DFT results

Formula; Case; Theory; Remark; Total electron ionization cross section at 70 eV [Å²]; Total electron ionization cross section at 100 eV [Å²]; Total electron ionization cross section at 200 eV [Å²]; Total electron ionization cross section at 500 eV [Å²]; Total electron ionization cross section at 1000 eV [Å²]
gaseous MeSH; name: methanethiol; binary-encounter-Bethe (BEB) theory on Hartree-Fock orbitals with an ωB97M-V threshold; not checked against measurements; 7.08; 6.72; 5.13; 2.91; 1.74
gaseous Zr(OEt)4; name: tetraethoxozirconium; binary-encounter-Bethe (BEB) theory on Hartree-Fock orbitals with an ωB97M-V threshold; "not checked against measurements; Hartree-Fock's electronic state may differ from DFT's"; 31.3; 31.2; 25.6; 15.4; 9.39
gaseous RuCpCl(CO)2; name: dicarbonylchloro(cyclopentadienyl)ruthenium; binary-encounter-Bethe (BEB) theory on Hartree-Fock orbitals with an ωB97M-V threshold; "not checked against measurements; Hartree-Fock's electronic state may differ from DFT's"; 22.8; 22.7; 18.5; 11.2; 6.84
gaseous BCl2(dmae); name: dichloro(2-dimethylaminoethoxy)borane; binary-encounter-Bethe (BEB) theory on Hartree-Fock orbitals with an ωB97M-V threshold; not checked against measurements; 20.8; 20.5; 16.4; 9.72; 5.90
gaseous GaH2(NH2); name: amidodihydridogallium; binary-encounter-Bethe (BEB) theory on Hartree-Fock orbitals with an ωB97M-V threshold; not checked against measurements; 6.39; 6.25; 5.11; 3.19; 2.02
gaseous AlBrI; name: bromoiodoaluminium; binary-encounter-Bethe (BEB) theory on Hartree-Fock orbitals with an ωB97M-V threshold; not checked against measurements; 12.1; 11.1; 7.97; 4.34; 2.55
gaseous BMe3(NCMe); name: (acetonitrile)trimethylboron; binary-encounter-Bethe (BEB) theory on Hartree-Fock orbitals with an ωB97M-V threshold; not checked against measurements; 17.9; 17.3; 13.6; 7.92; 4.79
gaseous TiCl(NH2)3; name: triamidochlorotitanium; binary-encounter-Bethe (BEB) theory on Hartree-Fock orbitals with an ωB97M-V threshold; "not checked against measurements; Hartree-Fock's electronic state may differ from DFT's"; 14.1; 13.8; 11.1; 6.62; 4.03